First-principles data

r2SCAN meta-GGA predicts that diffusion of the In(Au)-v(Au) complex in gold (space group #225) (path: the lowest for long-range travel) (remark: a rival form or path lies close; the same calculation in PBEsol missed its lab check) has a migration volume ΔV_m = ∂E_m/∂P of 2.9 Å3, a dE_m/dε for in-plane biaxial strain, (111) plane (ε > 0 in tension, min. over orientations) of -18 meV/%, a rate of change of the diffusion barrier with equibiaxial tensile strain in the (111) plane, highest value over orientations of -11 meV/%, a min. dE_m/dε over orientations (uniaxial stress ∥ [100], tensile ε > 0) of -46 meV/% and a largest (most positive) strain coefficient of the migration energy among orientations, under uniaxial tension along [100] of 22 meV/%. r2SCAN meta-GGA gives palladium diffusing interstitially in cuprous oxide (space group #224) (path: the lowest for long-range travel, charge 0) (remark: a rival form or path lies close; not checked against measurements) a migration volume ΔV_m = ∂E_m/∂P of -0.9 Å3, a dE_m/dε for in-plane biaxial strain, (001) plane (ε > 0 in tension, min. over orientations) of -61 meV/%, a rate of change of the diffusion barrier with equibiaxial tensile strain in the (001) plane, highest value over orientations of 35 meV/%, a min. dE_m/dε over orientations (uniaxial stress ∥ [110], tensile ε > 0) of -71 meV/% and a largest (most positive) strain coefficient of the migration energy among orientations, under uniaxial tension along [110] of 46 meV/%.